DFT results

When the gas-phase ligand exchange BCl3 + SiH(CH3)3 → BHCl2 + SiCl(CH3)3 is calculated with transition-state theory with Eckart tunneling on PBE0-D3(BJ)//ωB97X-D3(BJ) (remark: not checked against measurements), the log₁₀ of the rate coefficient in cm³ molecule⁻¹ s⁻¹ at 100 °C in the high-pressure limit is -21.3, the log₁₀ of the rate coefficient in cm³ molecule⁻¹ s⁻¹ at 200 °C in the high-pressure limit is -19.8, the log₁₀ of the rate coefficient in cm³ molecule⁻¹ s⁻¹ at 300 °C in the high-pressure limit is -18.8 and the log₁₀ of the rate coefficient in cm³ molecule⁻¹ s⁻¹ at 400 °C in the high-pressure limit is -18.1.
We ran transition-state theory with Eckart tunneling on r²SCAN-D4//ωB97X-D3(BJ) on the gas-phase ligand exchange Ir(Me-amd)(CO)2 + BH3 → IrH(CO)2 + BH2N(C(CH3)(NCH3))(CH3) (Me-amd: N,N'-dimethylacetamidinate) (remark: not checked against measurements; in ωB97M-V at 300 °C it's limited by the products' separation, so only an upper bound; overstated, as the saddle lies below the reactants; the pair may be trapped as a complex) and found that its log₁₀ of the rate coefficient in cm³ molecule⁻¹ s⁻¹ at 100 °C in the high-pressure limit is -11.5, its log₁₀ of the rate coefficient in cm³ molecule⁻¹ s⁻¹ at 200 °C in the high-pressure limit is -10.5, its log₁₀ of the rate coefficient in cm³ molecule⁻¹ s⁻¹ at 300 °C in the high-pressure limit is -9.9 and its log₁₀ of the rate coefficient in cm³ molecule⁻¹ s⁻¹ at 400 °C in the high-pressure limit is -9.6.
When the ligand-exchange pathway from GeCl4 + SiH3N(CH3)2 to GeCl3N(CH3)2 + SiH3Cl in the gas phase is calculated with transition-state theory with Eckart tunneling on PW6B95-D3(BJ)//ωB97X-D3(BJ) (remark: not checked against measurements; part of the path wasn't followed, so the barrier may be higher), the log₁₀ of the rate coefficient in cm³ molecule⁻¹ s⁻¹ at 100 °C in the high-pressure limit is -23.7, the log₁₀ of the rate coefficient in cm³ molecule⁻¹ s⁻¹ at 200 °C in the high-pressure limit is -22.1, the log₁₀ of the rate coefficient in cm³ molecule⁻¹ s⁻¹ at 300 °C in the high-pressure limit is -21.0 and the log₁₀ of the rate coefficient in cm³ molecule⁻¹ s⁻¹ at 400 °C in the high-pressure limit is -20.1.
We ran transition-state theory with Eckart tunneling on PBE0-D3(BJ)//ωB97X-D3(BJ) on SiH3N(CH3)2 + CH3 → SiH3N(CH2)(CH3) + CH4 (abstraction, gas phase) and found that its log₁₀ of the rate coefficient in cm³ molecule⁻¹ s⁻¹ at 100 °C in the high-pressure limit is -15.3, its log₁₀ of the rate coefficient in cm³ molecule⁻¹ s⁻¹ at 200 °C in the high-pressure limit is -14.9, its log₁₀ of the rate coefficient in cm³ molecule⁻¹ s⁻¹ at 300 °C in the high-pressure limit is -14.5 and its log₁₀ of the rate coefficient in cm³ molecule⁻¹ s⁻¹ at 400 °C in the high-pressure limit is -14.2.
We ran transition-state theory with Eckart tunneling on ωB97M-V//ωB97X-D3(BJ) on the gas-phase reaction WF6 + HOSiH2OSiH2OH → W(OSiH2OSiH2OH)F5 + HF (second reactant: a molecular model of a pair of neighbouring silanols; surface modeled: silica) (remark: not checked against measurements; a proton relay through the neighboring OH wasn't searched, and can be far lower) and found that its log₁₀ of the rate coefficient in cm³ molecule⁻¹ s⁻¹ at 100 °C in the high-pressure limit is -22.7, its log₁₀ of the rate coefficient in cm³ molecule⁻¹ s⁻¹ at 200 °C in the high-pressure limit is -21.2, its log₁₀ of the rate coefficient in cm³ molecule⁻¹ s⁻¹ at 300 °C in the high-pressure limit is -20.2 and its log₁₀ of the rate coefficient in cm³ molecule⁻¹ s⁻¹ at 400 °C in the high-pressure limit is -19.5.
When the gas-phase oxidative addition Rh(acac) + NH3 → RhH(acac)(NH2) (acac: acetylacetonate) is calculated with transition-state theory with Eckart tunneling on r²SCAN-D4//ωB97X-D3(BJ) (remark: the same calculation in ωB97M-V missed its lab check on rates; a ground state's spin is unsure; needs a change of spin, so may be far slower; may be far slower at low pressure), the log10 k_HPL (singlet pathway, T = 100 °C, k in cm³/molecule/s) is -9.3, the log10 k_HPL (singlet pathway, T = 200 °C, k in cm³/molecule/s) is -9.3, the log10 k_HPL (singlet pathway, T = 300 °C, k in cm³/molecule/s) is -9.7 and the log10 k_HPL (singlet pathway, T = 400 °C, k in cm³/molecule/s) is -10.2.
We ran transition-state theory with Eckart tunneling on ωB97M-V//ωB97X-D3(BJ) on the gas-phase protolysis MoO2Cl2 + N2H4 → MoO2(NH2NH)Cl + HCl (remark: this method missed its lab check on rates) and found that its log₁₀ of the rate coefficient in cm³ molecule⁻¹ s⁻¹ at 100 °C in the high-pressure limit is -17.7, its log₁₀ of the rate coefficient in cm³ molecule⁻¹ s⁻¹ at 200 °C in the high-pressure limit is -17.2, its log₁₀ of the rate coefficient in cm³ molecule⁻¹ s⁻¹ at 300 °C in the high-pressure limit is -16.7 and its log₁₀ of the rate coefficient in cm³ molecule⁻¹ s⁻¹ at 400 °C in the high-pressure limit is -16.4.
We ran transition-state theory with Eckart tunneling on r²SCAN-D4//ωB97X-D3(BJ) on the gas-phase reaction HCl + Si(OH)3(Si(OH)3) → SiH(OH)3 + SiCl(OH)3 (second reactant: a molecular model of an oxygen vacancy, which is an Si-Si bond; surface modeled: silica) (remark: not checked against measurements) and found that its log₁₀ of the rate coefficient in cm³ molecule⁻¹ s⁻¹ at 100 °C in the high-pressure limit is -20.6, its log₁₀ of the rate coefficient in cm³ molecule⁻¹ s⁻¹ at 200 °C in the high-pressure limit is -19.2, its log₁₀ of the rate coefficient in cm³ molecule⁻¹ s⁻¹ at 300 °C in the high-pressure limit is -18.2 and its log₁₀ of the rate coefficient in cm³ molecule⁻¹ s⁻¹ at 400 °C in the high-pressure limit is -17.5.
We ran transition-state theory with Eckart tunneling on r²SCAN-D4//ωB97X-D3(BJ) on the gas-phase reaction HfCpCl3 + B(OH)(OSiH3)2 → Hf(OB(OSiH3)2)Cl3 + CpH (second reactant: a molecular model of boron's hydroxyl; surface modeled: silica) (remark: not checked against measurements; another of the model's groups binds in the highest saddle, which may lie too low; part of the path wasn't followed, so the barrier may be higher) and found that its log₁₀ of the rate coefficient in cm³ molecule⁻¹ s⁻¹ at 100 °C in the high-pressure limit is -24.7, its log₁₀ of the rate coefficient in cm³ molecule⁻¹ s⁻¹ at 200 °C in the high-pressure limit is -23.1, its log₁₀ of the rate coefficient in cm³ molecule⁻¹ s⁻¹ at 300 °C in the high-pressure limit is -22.0 and its log₁₀ of the rate coefficient in cm³ molecule⁻¹ s⁻¹ at 400 °C in the high-pressure limit is -21.2.
When the gas-phase silylation BCl3 + SiHCl3 → BCl2SiCl3 + HCl is calculated with transition-state theory with Eckart tunneling on PW6B95-D3(BJ)//ωB97X-D3(BJ) (remark: not checked against measurements), the log₁₀ of the rate coefficient in cm³ molecule⁻¹ s⁻¹ at 100 °C in the high-pressure limit is -40.4, the log₁₀ of the rate coefficient in cm³ molecule⁻¹ s⁻¹ at 200 °C in the high-pressure limit is -34.9, the log₁₀ of the rate coefficient in cm³ molecule⁻¹ s⁻¹ at 300 °C in the high-pressure limit is -31.3 and the log₁₀ of the rate coefficient in cm³ molecule⁻¹ s⁻¹ at 400 °C in the high-pressure limit is -28.7.
When the gas-phase reaction Si(CH3)3(NHSi(CH3)3) + Si(NH2)4 → Si(CH3)3(NHSi(NH2)3) + Si(CH3)3(NH2) (second reactant: a molecular model of an amino group; surface modeled: silicon nitride) is calculated with transition-state theory with Eckart tunneling on ωB97M-V//ωB97X-D3(BJ) (remark: not checked against measurements), the log₁₀ of the rate coefficient in cm³ molecule⁻¹ s⁻¹ at 100 °C in the high-pressure limit is -39.1, the log₁₀ of the rate coefficient in cm³ molecule⁻¹ s⁻¹ at 200 °C in the high-pressure limit is -34.3, the log₁₀ of the rate coefficient in cm³ molecule⁻¹ s⁻¹ at 300 °C in the high-pressure limit is -31.2 and the log₁₀ of the rate coefficient in cm³ molecule⁻¹ s⁻¹ at 400 °C in the high-pressure limit is -29.0.
When the gas-phase reaction MoOCl4 + cyclo[OSiH2OSiH2OSiH2OSiH2] → MoO(OSiH2OSiH2OSiH2OSiH2Cl)Cl3 (second reactant: a molecular model of a siloxane ring of four Si; surface modeled: silica) is calculated with transition-state theory with Eckart tunneling on PW6B95-D3(BJ)//ωB97X-D3(BJ) (remark: not checked against measurements), the log₁₀ of the rate coefficient in cm³ molecule⁻¹ s⁻¹ at 100 °C in the high-pressure limit is -23.6, the log₁₀ of the rate coefficient in cm³ molecule⁻¹ s⁻¹ at 200 °C in the high-pressure limit is -22.0, the log₁₀ of the rate coefficient in cm³ molecule⁻¹ s⁻¹ at 300 °C in the high-pressure limit is -20.9 and the log₁₀ of the rate coefficient in cm³ molecule⁻¹ s⁻¹ at 400 °C in the high-pressure limit is -20.1.
When the gas-phase reaction MoOF4 + SiF(OH)(OSiH3)2 → MoO(OSiF(OSiH3)2)F3 + HF (second reactant: a molecular model of a silanol beside a fluoride; surface modeled: silica) is calculated with transition-state theory with Eckart tunneling on PW6B95-D3(BJ)//ωB97X-D3(BJ) (ωB97X-V for some structures) (remark: not checked against measurements), the log₁₀ of the rate coefficient in cm³ molecule⁻¹ s⁻¹ at 100 °C in the high-pressure limit is -18.2, the log₁₀ of the rate coefficient in cm³ molecule⁻¹ s⁻¹ at 200 °C in the high-pressure limit is -17.8, the log₁₀ of the rate coefficient in cm³ molecule⁻¹ s⁻¹ at 300 °C in the high-pressure limit is -17.5 and the log₁₀ of the rate coefficient in cm³ molecule⁻¹ s⁻¹ at 400 °C in the high-pressure limit is -17.3.
We ran transition-state theory with Eckart tunneling on PBE0-D3(BJ)//ωB97X-D3(BJ) on the gas-phase reaction MoCl5 + cyclo[NHSiH2NHSiH2] → Mo(cyclo[NSiH2NHSiH2])Cl4 + HCl (second reactant: a molecular model of a silazane ring of two Si; surface modeled: silicon nitride) (remark: not checked against measurements; a structure keeps a stray imaginary mode) and found that its log₁₀ of the rate coefficient in cm³ molecule⁻¹ s⁻¹ at 100 °C in the high-pressure limit is -13.4, its log₁₀ of the rate coefficient in cm³ molecule⁻¹ s⁻¹ at 200 °C in the high-pressure limit is -13.8, its log₁₀ of the rate coefficient in cm³ molecule⁻¹ s⁻¹ at 300 °C in the high-pressure limit is -14.1 and its log₁₀ of the rate coefficient in cm³ molecule⁻¹ s⁻¹ at 400 °C in the high-pressure limit is -14.2.
When the gas-phase formation of Hf(HCOO)F3 and HF from HfF4 and HCOOH by protonolysis is calculated with transition-state theory with Eckart tunneling on CCSD(T)//ωB97X-D3(BJ) (remark: the same calculation in ωB97M-V missed its lab check on rates; overstated, as the saddle lies below the reactants; its basis overbinds saddles with such heavy atoms, so the barrier is probably too low), the log₁₀ of the rate coefficient in cm³ molecule⁻¹ s⁻¹ at 100 °C in the high-pressure limit is -11.6, the log₁₀ of the rate coefficient in cm³ molecule⁻¹ s⁻¹ at 200 °C in the high-pressure limit is -12.1, the log₁₀ of the rate coefficient in cm³ molecule⁻¹ s⁻¹ at 300 °C in the high-pressure limit is -12.4 and the log₁₀ of the rate coefficient in cm³ molecule⁻¹ s⁻¹ at 400 °C in the high-pressure limit is -12.6.
We ran transition-state theory with Eckart tunneling on ωB97M-V//ωB97X-D3(BJ) on the gas-phase addition MoO2Cl2 + CH3OH → MoO(CH3O)(OH)Cl2 (remark: not checked against measurements; may be far slower at low pressure) and found that its log₁₀ of the rate coefficient in cm³ molecule⁻¹ s⁻¹ at 100 °C in the high-pressure limit is -23.8, its log₁₀ of the rate coefficient in cm³ molecule⁻¹ s⁻¹ at 200 °C in the high-pressure limit is -21.9, its log₁₀ of the rate coefficient in cm³ molecule⁻¹ s⁻¹ at 300 °C in the high-pressure limit is -20.7 and its log₁₀ of the rate coefficient in cm³ molecule⁻¹ s⁻¹ at 400 °C in the high-pressure limit is -19.7.